Ba₃PuZr₂O₉ (space group P3̄m1) / r²SCAN+U / unsigned on-site spin magnetic moment (Pu, w/ SOC) 3.36 μB
Ca2CoCuN (space group P4/mmm) / r2SCAN meta-GGA / D(EF) 0.41 per eV per atom